Simulation summary

V (110) on top of Mg₃Sb₂ (0001); r2SCAN+rVV10; shortest film–substrate distance: 2.66 angstrom; potential step due to the interface dipole: 2.16 eV
Fe (110) on top of Mg₂GeO₄ (110); r2SCAN+rVV10; shortest film–substrate distance: 1.98 angstrom; potential step due to the interface dipole: -0.128 eV
Pd₄Se (001) on top of BaTiF₆ (101̄0); r2SCAN+rVV10; shortest film–substrate distance: 2.32 angstrom; potential step due to the interface dipole: 0.175 eV
Ni₃Sn₄ (001) on top of NaCl (100), fit 2; r2SCAN+rVV10; shortest film–substrate distance: 2.74 angstrom; potential step due to the interface dipole: 1.03 eV
Pd (111) on top of MgSb₂O₆ (100), fit 2; r2SCAN+rVV10; shortest film–substrate distance: 2.01 angstrom; potential step due to the interface dipole: -1.49 eV
CaZrO₃ (100) on top of BiFeO₃ (112̄0); r2SCAN+rVV10; shortest film–substrate distance: 2.00 angstrom
P-3m1 SiTe2(0001) on F-43m ZnS(110), fit 4; r2SCAN+rVV10; shortest film–substrate distance: 3.58 angstrom; potential step due to the interface dipole: -0.110 eV
Ti₅Te₄ (110) on top of tetragonal GeO₂ (100); r2SCAN+rVV10; shortest film–substrate distance: 1.99 angstrom; potential step due to the interface dipole: -2.08 eV
Pnnm NiSb2(010) on Fm-3m Li3Sb(110); r2SCAN+rVV10; shortest film–substrate distance: 2.52 angstrom; potential step due to the interface dipole: 0.473 eV
Ir (111) on top of CaMg₂N₂ (0001); r2SCAN+rVV10; shortest film–substrate distance: 1.93 angstrom; potential step due to the interface dipole: 2.63 eV
Gd₂BiO₂ (101) on top of ZnSiN₂ (010); r2SCAN+rVV10; shortest film–substrate distance: 1.66 angstrom; potential step due to the interface dipole: -1.99 eV
LaZn₅ (112̄1) on top of AlN (101̄0); r2SCAN+rVV10; shortest film–substrate distance: 1.99 angstrom; potential step due to the interface dipole: -0.268 eV